Calculated properties

TiVO4 (space group Pc), +1.5% uniaxial strain along [001], other dimensions held by MACE-MPA-0 (machine-learned potential) -> E(ε) − E(0) 1.860 meV atom⁻¹, σ_uniaxial (tensile > 0) 3.715 GPa
FeLiO2 (space group P63mc), +0.75% biaxial strain in the (0001) plane by rigid-ion Morse (force field) (remark: not the ground state) -> E(ε) − E(0) 1.291 meV atom⁻¹, average in-plane normal stress (+ tensile, − compressive) 3.179 GPa
CSi2N4 (space group P21/m), +2% uniaxial strain along [010] by LDA -> E(ε) − E(0) 5.559 meV atom⁻¹, σ_uniaxial (tensile > 0) 9.768 GPa
Pb10S9Se (space group C2/m), +4.5% uniaxial strain along [001], other dimensions held by r2SCAN (remark: doubtful: the cells may differ in a second way, such as a distortion that only some of them made, so their differences needn't come from the stated change) -> E(ε) − E(0) 12.55 meV atom⁻¹, σ_uniaxial (tensile > 0) 2.776 GPa
SnCoCu2Se4 (space group I-42m), +2.4% biaxial strain in the (110) plane by PET-OMat-S (machine-learned potential) -> E(ε) − E(0) 8.181 meV atom⁻¹, average in-plane normal stress (+ tensile, − compressive) 2.334 GPa
CSi7 (space group Amm2), +2.4% biaxial strain in the (100) plane by r2SCAN (remark: doubtful) -> E(ε) − E(0) 15.59 meV atom⁻¹
Ga2AlAs3 (space group Imm2), -1% biaxial strain in the (001) plane by LDA -> E(ε) − E(0) 1.694 meV atom⁻¹, average in-plane normal stress (+ tensile, − compressive) -1.237 GPa
layered perovskite MoSr2O4, +1.6% biaxial strain in the (100) plane by SevenNet-l3i5 (machine-learned potential) -> E(ε) − E(0) 5.494 meV atom⁻¹, average in-plane normal stress (+ tensile, − compressive) 3.565 GPa
orthorhombic tridymite (SiO2) (space group C2221), -2.4% biaxial strain in the (100) plane by Vashishta (force field) -> E(ε) − E(0) 3.807 meV atom⁻¹, average in-plane normal stress (+ tensile, − compressive) -1.819 GPa
R8 Ge (space group R-3), -2.25% biaxial strain in the (11-20) plane by Tersoff (force field) (remark: doubtful: the reference from which the result counts may be unsound) -> E(ε) − E(0) 58.30 meV atom⁻¹
SnGeSi4 (space group P3m1), -0.75% uniaxial strain along [1-100] by LDA -> E(ε) − E(0) 0.543 meV atom⁻¹, σ_uniaxial (tensile > 0) -1.057 GPa
SiC3 (space group P-4m2), +1.5% biaxial strain in the (001) plane by LDA -> E(ε) − E(0) 6.862 meV atom⁻¹, average in-plane normal stress (+ tensile, − compressive) 8.993 GPa
Ni2Rb3KO4 (space group Amm2), +2.4% biaxial strain in the (001) plane, other dimensions held by r2SCAN (remark: doubtful: it includes the strain energy of another functional's geometry) -> E(ε) − E(0) 12.54 meV atom⁻¹
VZr3N4 (space group Pm-3m), +0.5% biaxial strain in the (001) plane by SevenNet-l3i5 (machine-learned potential) -> E(ε) − E(0) 0.994 meV atom⁻¹, average in-plane normal stress (+ tensile, − compressive) 2.683 GPa
ZrMo2O8 (space group C2/c), -1.5% biaxial strain in the (010) plane by vdW-DF-cx -> E(ε) − E(0) 3.268 meV atom⁻¹, average in-plane normal stress (+ tensile, − compressive) -2.630 GPa
Cd2I3Cl (space group R-3m), +1.6% biaxial strain in the (0001) plane, other dimensions held by PBE+D3(BJ) -> E(ε) − E(0) 2.470 meV atom⁻¹, average in-plane normal stress (+ tensile, − compressive) 0.877 GPa